DFT results

At the r2SCAN meta-GGA level, Hf$_2$Ti$_3$N$_5$ (I4/mmm) shows a mean density of states in a window of roughly ±0.4 eV centred on E$_F$ of 0.384 states/eV per atom.
At the DFT (PBEsol) level, $\mathrm{F_{C}}$ in hexagonal tungsten carbide (P$\bar{6}$m2) (substituted fraction x = 1/18) shows a mean density of states in a window of roughly ±0.4 eV centred on E$_F$ of 0.193 states/eV per atom.
At the revTPSS level, TaNbC$_2$ (P$\bar{6}$) (remark: doubtful: the cell's symmetry or starting geometry may have kept it from a lower structure) shows a mean density of states in a window of roughly ±0.4 eV centred on E$_F$ of 0.583 states/eV per atom.
According to DFT (PBEsol), neutral $\mathrm{F_{i}}$ in SnSi$_3$Ge$_4$ (P3m1) (supercell of 32 atoms) has a mean density of states in a window of roughly ±0.4 eV centred on E$_F$ of 0.091 states/eV per atom.
At the DFT (PBE) level, $\mathrm{Mo_{Mn}}$ in Mn$_2$Al$_2$PbGe (P4mm) (x_Mo = 25%) shows a mean density of states in a window of roughly ±0.4 eV centred on E$_F$ of 0.434 states/eV per atom, a spin polarization around the Fermi energy of 0.49 %, a M$_{tot}$ per cell of 7.894 μB and a maximum site-projected spin moment of 2.848 μB.
According to DFT (PBE), CoB (cobalt monoboride) (Pnma) (remark: doubtful: the average over energy may be far from the value at the Fermi level itself, and can even change the other way) has a mean density of states in a window of roughly ±0.4 eV centred on E$_F$ of 0.312 states/eV per atom.
According to r2SCAN meta-GGA, Fe$_3$CoPtNi (P4mm) has a mean density of states in a window of roughly ±0.4 eV centred on E$_F$ of 0.630 states/eV per atom, a spin polarization around the Fermi energy of -58.92 % and a maximum site-projected spin moment of 3.181 μB.
According to DFT (PBEsol), Ag$_3$Au (P$\bar{3}$m1) has a mean density of states in a window of roughly ±0.4 eV centred on E$_F$ of 0.265 states/eV per atom, a highest zone-center phonon frequency of the computed cell of 190.5 cm-1 and a ΔH$_{mix}$ from the P63/mmc end members Au and Ag of -20.56 meV per atom.
According to DFT (PBE), WGeSi (Amm2) has a mean density of states in a window of roughly ±0.4 eV centred on E$_F$ of 0.203 states/eV per atom.
At the DFT (PBE) level, $\mathrm{P_{As}}$ in CaNi$_2$As$_2$ (I4/mmm) (substituted fraction x = 1/10) shows a mean density of states in a window of roughly ±0.4 eV centred on E$_F$ of 0.535 states/eV per atom.
According to DFT (PBE), W substituting for Hf in HfTiGe2Si2 (F222) (25% W) has a mean density of states in a window of roughly ±0.4 eV centred on E$_F$ of 0.320 states/eV per atom.
At the DFT (PBE) level, $\mathrm{As_{Se}}$ in WTaS$_3$Se (P3m1) (substituted fraction x = 1/4) (remark: doubtful) shows a mean density of states in a window of roughly ±0.4 eV centred on E$_F$ of 0.493 states/eV per atom.
According to r2SCAN meta-GGA, neutral $\mathrm{V_{Co}}$ in CoTiF$_6$ (Fm$\bar{3}$m) (supercell of 32 atoms) (remark: not the ground state) has a mean density of states in a window of roughly ±0.4 eV centred on E$_F$ of 0.257 states/eV per atom, a spin polarization around the Fermi energy of -99.99 %, a M$_{tot}$ per cell of 11 μB and a maximum site-projected spin moment of 2.976 μB.
According to DFT (PBEsol), Hf4AuZn (C2/m) has a mean density of states in a window of roughly ±0.4 eV centred on E$_F$ of 0.591 states/eV per atom.
According to r2SCAN+rVV10, NbW$_2$CN$_2$ (P3m1) has a mean density of states in a window of roughly ±0.4 eV centred on E$_F$ of 0.279 states/eV per atom.
According to DFT (PBEsol), Ta$_2$AsP (Amm2) has a mean density of states in a window of roughly ±0.4 eV centred on E$_F$ of 0.336 states/eV per atom and an energy of mixing ΔE$_{mix}$ (reference states: TaAs and TaP, both in space group P63/mmc) of 6.439 meV per atom.
At the DFT (PBEsol) level, CdSnSb$_2$ (P3m1) shows a mean density of states in a window of roughly ±0.4 eV centred on E$_F$ of 0.276 states/eV per atom.
At the DFT (PBEsol) level, $\mathrm{Ga_{Zn}}$ (site 4 of 5) in MnZn$_5$O$_6$ (P3m1) (x_Ga = 6.67%) (remark: doubtful) shows a mean density of states in a window of roughly ±0.4 eV centred on E$_F$ of 0.067 states/eV per atom and a spin polarization around the Fermi energy of 38.29 %.
According to r2SCAN meta-GGA, LaIrCd (P$\bar{6}$2m) has a mean density of states in a window of roughly ±0.4 eV centred on E$_F$ of 0.493 states/eV per atom.
According to DFT (PBEsol), Li2CdPb (Fm-3m) (remark: doubtful) has a mean density of states in a window of roughly ±0.4 eV centred on E$_F$ of 0.278 states/eV per atom.
At the r2SCAN meta-GGA level, Ni$_4$InSb (P$\bar{6}$m2) shows a mean density of states in a window of roughly ±0.4 eV centred on E$_F$ of 0.624 states/eV per atom.
At the DFT (PBEsol) level, a neutral Nb vacancy (next to 5 C) in TiNbCN (P-6m2) (36-atom cell) shows a mean density of states in a window of roughly ±0.4 eV centred on E$_F$ of 0.391 states/eV per atom.
According to DFT (PBEsol), CaCuO2 (P4/mmm) has a mean density of states in a window of roughly ±0.4 eV centred on E$_F$ of 0.194 states/eV per atom.
According to r2SCAN meta-GGA, a neutral B vacancy in YRu3B2 (P6/mmm) (36-atom cell) has a mean density of states in a window of roughly ±0.4 eV centred on E$_F$ of 0.707 states/eV per atom.
At the DFT (PBE) level, a neutral Mg vacancy (site 1 of 7) in Mg14SiBi (Amm2) (32-atom cell) shows a mean density of states in a window of roughly ±0.4 eV centred on E$_F$ of 0.459 states/eV per atom.
At the r2SCAN meta-GGA level, a neutral Nb-on-C antisite (next to 1 Nb and 5 Ta) in Ta5NbC3 (P1) (36-atom cell) shows a mean density of states in a window of roughly ±0.4 eV centred on E$_F$ of 0.393 states/eV per atom.
At the DFT (PBEsol) level, Ge substituting for As in Ba2Mn3As2O2 (I-4m2) (1 in 8) shows a mean density of states in a window of roughly ±0.4 eV centred on E$_F$ of 0.363 states/eV per atom, a M$_{tot}$ per cell of 17.8 μB and a maximum site-projected spin moment of 3.484 μB.
At the DFT (PBE) level, Cl substituting for C in VNbCN (R3m) (1 in 7) shows a mean density of states in a window of roughly ±0.4 eV centred on E$_F$ of 0.585 states/eV per atom.
According to DFT (PBE), Nb$_3$VO$_8$ (C222) has a mean density of states in a window of roughly ±0.4 eV centred on E$_F$ of 0.315 states/eV per atom.
At the r2SCAN meta-GGA level, Sn substituting for Bi (3-fold site) in α-Bi2Pd (C2/m) (12.5% Sn) shows a mean density of states in a window of roughly ±0.4 eV centred on E$_F$ of 0.419 states/eV per atom.
According to DFT (PBE), Ir (iridium) (Cmcm) has a mean density of states in a window of roughly ±0.4 eV centred on E$_F$ of 1.167 states/eV per atom.
At the r2SCAN+D3(BJ) level, B substituting for Si in Si4C3Ge (P-43m) (1 in 32) (remark: doubtful) shows a mean density of states in a window of roughly ±0.4 eV centred on E$_F$ of 0.133 states/eV per atom.